DFT results

According to HISS, Sn₃Si₄C₃ (R3m, #160) (+3% biaxial strain parallel to (0001), zero out-of-plane strain) has a mean in-plane stress, positive in tension of 6.735 GPa.
According to r2SCAN meta-GGA, Sr3Sc2O6 (I4/mmm) (-2.4% biaxial strain in the (001) plane) has a mean in-plane stress, positive in tension of -6.235 GPa.
At the r2SCAN meta-GGA level, NiCu₅Pt₂ (I4/mmm, #139) (+2% biaxial strain parallel to (100), zero out-of-plane strain) shows a mean in-plane stress, positive in tension of 7.902 GPa.
According to DFT (PBEsol), Hg₃Cd₂S₃Se₂ (Imm2, #44) (+2.4% biaxial strain parallel to (001), zero out-of-plane strain) has a mean in-plane stress, positive in tension of 2.573 GPa.
According to HSE06 hybrid DFT, delafossite CuLaO₂ (R3̄m, #166) (+2.4% (0001) biaxial strain) (remark: doubtful) has a mean in-plane stress, positive in tension of 4.045 GPa.
At the rigid-ion Morse (force field) level, ordered Si₀.₂₅Ge₀.₇₅O₂ (P4̄, #81) (-2.4% (001) biaxial strain) shows a mean in-plane stress, positive in tension of -1.925 GPa.
According to r2SCAN meta-GGA, AlWO₄ (C2/m, #12) (+2% biaxial strain parallel to (001), zero out-of-plane strain) has a mean in-plane stress, positive in tension of 11.42 GPa.
At the r2SCAN+D3(BJ) level, ordered GeS₀.₅Se₁.₅ (Cm, #8) (-3.6% biaxial strain parallel to (001), zero out-of-plane strain) shows a mean in-plane stress, positive in tension of -2.766 GPa.
At the r2SCAN meta-GGA level, MoZn₃O₆ (R3, #146) (+2% (0001) biaxial strain) (remark: doubtful: two programs disagree under PBEsol) shows a mean in-plane stress, positive in tension of 2.277 GPa.
At the GAM level, In₄N₂PSb (P3m1, #156) (-3% biaxial strain parallel to (0001), zero out-of-plane strain) shows a mean in-plane stress, positive in tension of -4.298 GPa.
According to DFT (PBEsol), Sn₄SSeTe₂ (R3m, #160) (+3.6% biaxial strain parallel to (112̄0), zero out-of-plane strain) has a mean in-plane stress, positive in tension of 2.666 GPa.
According to DFT (PBEsol), La4Se3O4 (Amm2) (-2.4% biaxial strain in the (010) plane) has a mean in-plane stress, positive in tension of -3.919 GPa.
At the SCAN+rVV10 level, α-SnS (Pnma, #62) (+1.5% (001) biaxial strain) shows a mean in-plane stress, positive in tension of 0.503 GPa.
According to r2SCAN+rVV10, Mo₂SnS₅Se (Cm, #8) (-2% (001) biaxial strain) has a mean in-plane stress, positive in tension of -2.206 GPa.
At the PET-OMat-S+D3(BJ) (machine-learned potential) level, RhAcH₆ (R3̄m, #166) (-2% (0001) biaxial strain) shows a mean in-plane stress, positive in tension of -3.126 GPa.
At the HSE12s level, NiFe₂Mn (I4/mmm, #139) (+2% biaxial strain parallel to (001), zero out-of-plane strain) (remark: doubtful) shows a mean in-plane stress, positive in tension of 3.882 GPa.
At the HSE06 hybrid DFT level, zinc-blende HgSe (F-43m) (+1% biaxial strain in the (110) plane) shows a mean in-plane stress, positive in tension of 0.764 GPa.
According to r2SCAN+SOC, ordered Ta₀.₅Nb₀.₅Mo₄ (Cmmm, #65) (+2% (001) biaxial strain) has a mean in-plane stress, positive in tension of 7.091 GPa.
At the MACE-MPA-0+D3(BJ) (machine-learned potential) level, AgAcOSe (P4/nmm, #129) (+1% (110) biaxial strain) shows a mean in-plane stress, positive in tension of 1.411 GPa.
At the r2SCAN meta-GGA level, WO₃ (P4̄2₁m, #113) (-2.25% (100) biaxial strain) (remark: doubtful: two programs disagree under PBEsol) shows a mean in-plane stress, positive in tension of -2.178 GPa.
According to HSE06 hybrid DFT, Bi₃Zn₄Ba₂P (C222, #21) (+3% (001) biaxial strain) has a mean in-plane stress, positive in tension of 1.960 GPa.
According to optB88-vdW, Ag₂AsS₃ (Imm2, #44) (-4.5% (100) biaxial strain) has a mean in-plane stress, positive in tension of 0.429 GPa.
At the HSE06 hybrid DFT level, Ni₅Pt (P6̄m2, #187) (-0.75% (0001) biaxial strain) (remark: doubtful) shows a mean in-plane stress, positive in tension of 0.938 GPa.
At the PBEsol+D3(BJ) level, MgAgCl3 (R-3) (+4.5% biaxial strain in the (0001) plane) shows a mean in-plane stress, positive in tension of 3.400 GPa.
According to PET-MAD-S 1.6 (machine-learned potential), Sn2Si3C3 (Pm) (+1% biaxial strain in the (100) plane, other dimensions held) (remark: doubtful: a control may not isolate what it is meant to, or may not be quite as described) has a mean in-plane stress, positive in tension of 1.517 GPa.
According to HSE06 hybrid DFT, Ti₂Ba₃S₆ (I4/mmm, #139) (-1% (001) biaxial strain) (remark: doubtful) has a mean in-plane stress, positive in tension of -1.573 GPa.
At the DFT (PBEsol) level, Lu₄Ba₃O₉ (R32, #155) (+2% biaxial strain parallel to (0001), zero out-of-plane strain) shows a mean in-plane stress, positive in tension of 5.353 GPa.
According to DFT (PBEsol), La2FeAlO6 (I4/m) (+1.5% biaxial strain in the (001) plane) (remark: not the ground state) has a mean in-plane stress, positive in tension of 4.243 GPa.
At the r2SCAN meta-GGA level, bixbyite In₂O₃ (+2.4% biaxial strain parallel to (001), zero out-of-plane strain) shows a mean in-plane stress, positive in tension of 8.164 GPa.
According to DFT (PBEsol), AgCu8 (I4/mmm) (+2.4% biaxial strain in the (001) plane) has a mean in-plane stress, positive in tension of 1.918 GPa.